amorphous In-Ga oxide (In:Ga = 1:5), O atom (bonded to 1 In and 3 Ga; to 1 In and 2 Ga without the defect; 3.80 Å from the defect) at an O vacancy (charge 0; the missing O was bonded to 4 Ga; nearest metals Ga at 1.5 Å, Ga at 2.0 Å, Ga at 2.3 Å, Ga at 2.4 Å and Ga at 3.3 Å) by LAK on r²SCAN geometries (remark: such values missed their lab check; a learned potential made the glass) -> ¹⁷O NMR quadrupolar coupling parameter C_Q 1.71 MHz
unsupported 6-cation-layer HfO2 (111) slab cleaved from the monoclinic P21/c phase, bare, doped with 1 La for Hf and 1 interstitial H per 49 Å² cell, dopants in the middle layers by r²SCAN+rVV10 (remark: not checked against measurements) -> dopant-induced mean bond-vector change of cation layer 1 (counted from each surface and averaged over both faces) 0.02 Å, dopant-induced mean bond-vector change of cation layer 2 (counted from each surface and averaged over both faces) 0.06 Å, dopant-induced mean bond-vector change of cation layer 3 (counted from each surface and averaged over both faces) 0.18 Å
amorphous In-Zn-O with In:Zn = 1:3, Zn atom (with a share of the trapped electrons; neighbours O at 1.93, 2.00 and 2.20 Å; nearest metal In at 2.53 Å; 2.84 Å from the defect) at an O vacancy holding one H (charge -1; as H on metal; the missing O was bonded to 2 In and 2 Zn; nearest metals Zn at 2.1 Å, In at 2.2 Å, In at 2.3 Å, Zn at 2.8 Å and Zn at 3.0 Å) by r²SCAN (remark: a learned potential made the glass; it may ionize in a larger cell; metals trap two of the electrons, and in HSE06 such forms are almost never as stable as charge +1) -> number of s electrons gained within the atom's sphere on introducing the defect 0.05
O-vacancy–H complex near the interface of Hf0.5Zr0.5O2 on SiO2 on Si(001), 0.1 Å into the amorphous Hf0.5Zr0.5O2 from interface 2, the first interface of SiO2 with Hf0.5Zr0.5O2 by r²SCAN (remark: one site in one model; the passivant doesn't stay bonded at the defect; its depth differs with its charge; this method missed its lab check) -> O–H bond length in charge state +3 0.968 Å, harmonic-approximation O-H stretch wavenumber ν̃ at q = +3 3714 1/cm, anharmonic O-H stretch LVM frequency, charge state +3 3538 1/cm, O-D stretch frequency in the harmonic approximation, charge state +3 2704 1/cm, anharmonic fundamental O–²H stretch wavenumber, charge state +3 2610 1/cm
oxygen vacancy (V_O) in the vicinity of the SiO2/Si(110) interface, 2.6 Å into the amorphous SiO2 from interface 1, total charge 0, reaction: Si-Si + H2 → Si-H + H-Si by HSE (remark: one path at one site in one model; may include a change elsewhere in the stack; not checked against measurements) -> forward reaction barrier 2.16 eV, reverse energy barrier 2.97 eV, total-energy change from initial to final state -0.80 eV
CuAu-I ordered InGaAs2, Va_{As}-Si_{Ga}, In and Ga in alternate (001) planes (the real alloy is mostly random), charge 0, atom: In with 3 As at 2.69 to 2.76 Å and 1 In at 2.95 Å, 2.1 Å from the defect by PBEsol ΔSCF on r²SCAN geometries (remark: such values missed their lab check, which had only other elements; one k-point can split like atoms by about 0.3 eV; less sure, as charge may have moved towards the hole) -> In 3d binding energy shift with respect to the pristine bulk -0.13 eV
reaction in water in which HF, acting with HCl, cleaves the Si–O bond of a Si(OSiH3)3-OSiH3 cluster used to model SiO2, 3 further explicit waters, etchant at 1 mol/L, its parts already together, associative path by ωB97M-V/SMD//B3LYP-D4 (remark: this method missed its lab check; in ωB97M-V/SMD it lies below a neighboring minimum, so is no barrier from that side) -> Gibbs energy ΔG of transition state 2 (transfer of hydrogen) relative to the infinitely separated reactants at 25 °C 57.5 kJ mol⁻¹
HfO2, primary knock-on hafnium atom, monoclinic baddeleyite structure, axes a < b < c, β = 99°, bonded to 7 O, 192-atom cell at 0 K, kicked along [-0.6 -0.44 1], 25° from pointing at a bonded neighbour, on a line that passes 0.9 Å from the O atom 2.0 Å ahead by r²SCAN molecular dynamics -> maximum excursion d_max of the primary knock-on atom (PKA) following a recoil of 35.7 eV 2.58 Å, maximum excursion d_max of the primary knock-on atom (PKA) following a recoil of 42.8 eV 2.91 Å, maximum excursion d_max of the primary knock-on atom (PKA) following a recoil of 51.4 eV 3.28 Å
hydrolysis of a silicon nitride cage cluster (Si4(NH)6, SiH-NH at the reacting corner, H at the others) at that corner's Si–N bond in water with assistance from H3PO4, 3 further explicit waters, etchant at 1 mol/L, associative path by ωB97M-V/C-PCM//B3LYP-D4 (remark: this method missed its lab check; rough, as its top isn't a saddle; ωB97M-V's Si-N barriers are far below those from measured etch rates) -> overall free-energy barrier ΔG‡ (25 °C, largest climb from the reactants or any earlier minimum) 19.0 kJ mol⁻¹, log10 of the Eyring rate constant per bond (s⁻¹) at 25 °C and 1 M etchant 9.5
amorphous In-Zn oxide (In:Zn = 1:5), 11 O atoms (those within 4 Å of the defect) at interstitial H (charge -1; as H on metal; nearest metals Zn at 1.6 Å, Zn at 1.7 Å, Zn at 2.9 Å, Zn at 3.2 Å and Zn at 3.2 Å) by r²SCAN (remark: not checked against measurements; a learned potential made the glass; usually not the lowest form at this charge; includes a lasting rearrangement of the glass; without the cell's charged background, about 0.2 eV higher per unit of positive charge) -> mean O 1s binding energy shift in the initial-state approximation, relative to the same atoms without the defect -0.03 eV
N on O's site in amorphous Ga-Zn oxide (Ga:Zn = 5:1), mean over sites by r²SCAN (remark: a learned potential made the glass; not checked against measurements, and a related check on crystals missed; the RPA puts such levels lower in energy) -> (1+/1-) level's depth below the conduction band minimum 1.32 eV
splitting of surface-bound HCOOH into surface-bound CHOH and O on the iridium (111) surface already carrying 1.2 ethylcyclopentadienyl ligands per square nanometer, 1.61 nm² cell by RPBE//rev-vdW-DF2 (remark: not checked against measurements) -> energy of reaction with all species adsorbed separately 0.27 eV
cubic diamond (C), Be_{C}-Al_{C}, charge +1, spin 1, about C3v symmetry, nucleus: C with 3 C at 1.51 to 1.58 Å, 1 Be at 1.66 Å and 1 Al at 2.14 Å, 3.02 Å from the atom with the most spin, mean of 3 alike by r²SCAN on HSE06 geometries -> site spin magnetisation (Voronoi-cell integration) 0.038 electrons
amorphous In2O3, H atom (neighbours In at 1.92 Å (which has 5 O), In at 2.11 Å (5 O); nearest O at 2.65 and 2.67 Å) at an O vacancy holding one H (charge 0; as H on metal; the missing O was bonded to 4 In; nearest metals In at 2.4 Å, In at 2.5 Å, In at 2.5 Å, In at 2.5 Å and In at 2.6 Å) by HSE06 on r²SCAN geometries (remark: a learned potential made the glass; it may ionize in a larger cell; this form is never the stable one in HSE06) -> atomic s spin population ρ_s in the PAW sphere 0.019 electrons
the aqueous cleavage of the Ge-Si bond of GeH2(SiH3)-SiH3 (a cluster model of SiGe) by water, 4 further explicit waters, in pure water, direct path with no adduct by ωB97M-V/SMD//B3LYP-D4 (remark: this method missed its lab check; a structure keeps a stray imaginary mode) -> electronic energy of the first transition state relative to the separated reactants (2 Ge-O bonds form and Ge-Si breaks) 158.9 kJ/mol
monoclinic P21/c ZrO2 co-doped with Mg (6.25%) and W (6.25%) on the cation sublattice, stress-free, one quasi-random Zr28Mg2W2O64 cell by r²SCAN+rVV10 -> ⟨Z*⟩ of Mg 2.39 e, ⟨Z*⟩ of Zr 5.31 e, ⟨Z*⟩ of W 6.90 e, ⟨Z*⟩ of O -2.61 e
glassy Ta3N5, one He atom, at one cell's bottleneck, in a ring of 4 Ta and 4 N atoms, centred 1.84 Å from the nearest atom of the undisturbed glass, closest contact He to N 2.04 Å by transition-state theory on r²SCAN+rVV10 (remark: not checked against measurements; a learned potential made the glass; bonds of the glass change; uncertain by an order of magnitude or more; a real film may be far more permeable) -> log10 of that cell's dilute-gas permeability in mol/(m s Pa) at 25 °C -46.7, log10 of that cell's dilute-gas permeability in mol/(m s Pa) at 200 °C -34.5, log10 of that cell's dilute-gas permeability in mol/(m s Pa) at 400 °C -28.3
dissociation of adsorbed N2H4 into 2 NH2* on Rh(211) precovered with 1.7 EtCp nm⁻², 1.78 nm² cell by optB88-vdW//rev-vdW-DF2 (remark: the same calculation in rev-vdW-DF2 missed its lab check on clean surfaces' barriers; any barrier to entering the layer is left out) -> transition-state energy relative to the gas-phase reactant -1.21 eV
V_As–F complex near the interface of Al2O3 with In-terminated InAs(001), 2.0 Å into the InAs from interface 1, the upper cation-terminated (001) face of InAs against Al2O3 by HSE (remark: one site in one model; shallow levels aren't counted; includes a wider rearrangement of the stack; its depth differs with its charge) -> charge state with the lowest formation energy at every Fermi level in the InAs gap 2 e
shorted FeCAP made of (001)-oriented Pca21 Hf0.5Zr0.5O2 and (111)-oriented, titanium-terminated TiN electrodes, 8 cation planes thick, ordered alloy, rock-salt TiN strained to fit the film, abrupt single-domain model, polarization counted from cubic fluorite, with 1/2 O removed and 1/2 N added for each outermost cation at its top interface, polarized toward the top interface by LDA on r²SCAN+rVV10 geometries (remark: the same calculation in HSE06 missed its lab check; the film became distorted at an interface) -> electron injection barrier at the electrode from which the polarization points away 0.81 eV, electron injection barrier at the electrode to which the polarization points 0.39 eV, hole barrier Φ_h at the interface with negative bound polarization charge 3.16 eV, p-type Schottky barrier with polarisation pointing towards the interface 3.58 eV
4H-SiC in P63mc, S on C's site next to Ti on Si's site, 4H polytype, charge +2, C3v symmetry, atom: the defect's S, with 3 Si and 1 Ti as neighbours by HSE06 at r²SCAN's lattice -> Einstein wavenumber ν̃_E in the stiffest direction with the remaining atoms held fixed 404 1/cm
cubic Y2O3, Ni_{Y}, on the Y site with 6 O neighbours at a mean 2.28 Å, net spin 1 μB at charge 0 and 2 μB at charge -1 by DD-r²SCAN (remark: such values missed their lab check) -> E_em for electron capture at q = 0 (vertical, if radiative) 3.75 eV, vertical photoionisation energy for electron release from charge state -1 6.16 eV
an extra Ag atom in amorphous Ga2O3, charge +1, mean over cells by HSE06 on r²SCAN geometries (remark: not checked against measurements; a learned potential made the glass; a lower path may be missing) -> E_m for migration 10 Å away from the lowest-energy site 2.94 eV
the gas-phase abstraction VCl4 + CH3 → VCl3 + CH3Cl by transition-state theory with Eckart tunneling on PBE0-D3(BJ)//ωB97X-D3(BJ) (remark: not checked against measurements) -> log₁₀[k_∞(100 °C)/(cm³ molec⁻¹ s⁻¹)] -11.7, log₁₀[k_∞(200 °C)/(cm³ molec⁻¹ s⁻¹)] -11.7, log₁₀[k_∞(300 °C)/(cm³ molec⁻¹ s⁻¹)] -11.7, log₁₀[k_∞(400 °C)/(cm³ molec⁻¹ s⁻¹)] -11.7
NbN in No. 187, Mn_{i} by RPBE on r²SCAN geometries (remark: not checked against measurements) -> heat of solution of Mn from bulk manganese 6.56 eV
H interstitial defect near the Al2SiO5–GaN(0001) interface, 5.0 Å into the amorphous Al2SiO5 from interface 1, the Ga face, (0001), of GaN against Al2SiO5, bonded to 1 O at charge +1, bonded to 1 Si at charge -1 by HSE (remark: one site in one model; one charge is only metastable; the H stays a proton, with its electrons on the stack's own atoms; this method missed its lab check; includes rebonding) -> vertical charge transition level above the GaN VBM (charge 0 → +1) 1.51 eV, E_relax after vertical transition (0 → +1) 3.86 eV, 1D configuration coordinate offset ΔQ, charge states +1/0 14.2 amu^½ Å
Ru substituting for W at the (114)[1-10] symmetric tilt grain boundary in C11b WSi2, one solute atom per 0.82 nm² by r²SCAN (remark: not checked against measurements) -> energy change on moving the solute from a substitutional site in bulk WSi2 to the most stable segregation site -1.36 eV
Mo in No. 229, free-standing (110) slab, 2.9 nm thick,, 13 atomic layers, with 7.1 F atoms/nm² adsorbed in an ordered layer on the top face by r²SCAN -> density of states at the Fermi energy per conductor atom 0.605 states/(eV atom)
the reaction CHCHC* → CHC* + CH* on Si/Ti-terminated Ti5Si3(0001) by rev-vdW-DF2 (remark: this method missed its lab check; the program warned about an electronic state) -> activation energy from the adsorbed reactant 1.19 eV
ZrO2:(Al,Ta) in the polar Pca2₁ phase, on 6.25% and 6.25% of cation sites respectively, (001) film at 0% biaxial strain, one quasi-random Zr28Al2Ta2O64 cell, uniform polarization reversal through the tetragonal structure by HSE06 on r²SCAN+rVV10 geometries (remark: not checked against measurements) -> ferroelectric switching barrier 24.5 meV per formula unit
amorphous Ga-Zn-O with Ga:Zn = 1:2, Zn atom (bonded to 3 O; to 4 O without the defect; 2.29 Å from the defect) at an O vacancy holding one H (charge -1; as H on metal; the missing O was bonded to 4 Zn; nearest metals Zn at 1.7 Å, Zn at 2.0 Å, Zn at 2.3 Å, Zn at 2.7 Å and Zn at 3.3 Å) by LAK on r²SCAN geometries (remark: such values missed their lab check; a learned potential made the glass; it may ionize in a larger cell; metals trap two of the electrons, and in HSE06 such forms are almost never as stable as charge +1; includes a lasting rearrangement of the glass) -> electric quadrupole interaction constant C_Q(⁶⁷Zn) 46.2 MHz
bare anatase TiO2(101), reaction N2H4 → NHNH2* + H* (dissociative adsorption), 1.16 nm² cell by HSE06-D3(BJ)//r²SCAN+rVV10 -> calculated HOMO–LUMO gap of the thin slab before reaction (including surface states) 4.04 eV, highest occupied level of the slab relative to the vacuum level before the reaction -8.58 eV, vacuum-referenced LUMO level of the slab prior to the reaction -4.55 eV, calculated band gap E_g of the thin slab with surface states at the transition-state geometry 3.26 eV, calculated thin-slab E_g including surface states in the adsorbed-product state 3.01 eV